DFT results

compound  space group  method  result
thallium bismuth sulfide (100)  C2/m, no. 12  DFT-r2SCAN  surface energy per unit area 0.10 J/m2
N₁₀OZr₁₀  P1, no. 1  DFT-r2SCAN  crystallographic density Dx 6.78 g/cm^3; energy above the convex hull of competing phases 58 meV per atom; cohesive energy 7.13 eV per atom; Fermi-level density of states 0.24 per eV per atom